Calculated properties

PBEsol ΔSCF on r²SCAN+rVV10 geometries run on bare Ru(0001), surface Ru atom (bonded to H and 9 Ru; 0.1 Å below the adsorbate-free surface's top heavy atom) beside the adsorbed product of the step Ta(NMe2)5 → Ta(NMe2)4* + NMe2*, coverage 0.99 per nm² (remark: its lab check passed, but had no case like this; the product may have lower forms) finished: Ru 3d5/2 binding energy (referenced to the Fermi level, calibrated to one measured line) = 279.69 eV, ΔBE(Ru 3d5/2) vs. the substrate peak = -0.30 eV